First-principles data

formula; space group; system; theory; remark; result; experimental value
SrSnO3; Imma; +0.8% uniaxial strain along [100]; rigid-ion Morse (force field); -; "strain energy Es 0.601 meV per atom; σ_uniaxial (tensile > 0) 1.795 GPa"; -
tetragonal ScYN₂; P4/mmm, #123; +2% uniaxial strain along [110]; vdW-DF2; -; volume per atom 14.1 Å^3/atom; -
hexagonal ZnCuLi₆; P-6m2, #187; -; optB88-vdW; doubtful: the cell may not be fully relaxed; volume per atom 16.0 Å^3/atom; -
Ga5AlP2As4; R3; -; GFN1-xTB (tight binding); -; bulk modulus B 59 GPa; -
monoclinic SnGe₄SeTe₄; Cm, #8; +2% biaxial strain in the (010) plane, other dimensions held; DFT (PBE); doubtful; CBM effective mass 0.27 mₑ; -
rhombohedral GaIn₂ScO₆; R3, #146; -3% biaxial strain in the (10-10) plane; DFT (PBEsol); -; volume per atom 11.3 Å^3/atom; -
wurtzite HgTe; -; -; r2SCAN meta-GGA; -; formation energy from the elements -0.19 eV per atom; HgTe (F-43m): formation enthalpy = -7.6 kcal/mol (298 K)
monoclinic Zn₂LiO₃; C2/c, #15; -2.4% uniaxial strain along [010]; DFT (PBEsol); -; "strain energy Es 1.627 meV per atom; σ_uniaxial (tensile > 0) -2.679 GPa"; -
orthorhombic CuAsH₄; Cmmm, #65; at 4 GPa; rev-vdW-DF2; -; volume per atom 8.5 Å^3/atom; -
BaMn2Sb2; I4/mmm; -; r2SCAN meta-GGA; -; magnetic moment 0.00 μB/atom; -
As2S3; -; sheet; DFT (PBEsol); without LO-TO splitting; highest-frequency Γ mode without LO–TO splitting 384 cm⁻¹; -
anti-CdCl2-type Cs₂O; -; -; DFT (PBE); -; CBM effective mass 0.44 mₑ; -